{"compound": "rock-salt BaO(110) slab", "system": "7.9 Å slab", "method": "PBEsol", "E_vac − E_VBM [eV]": 2.79, "experimental value": "BaO (Fm-3m): ionisation energy = 5 eV (photoemission threshold)"}
{"compound": "Sn₂Hf₂TeS₃Se₄", "system": "2D sheet", "method": "PBEsol", "E_vac − E_VBM [eV]": 5.89}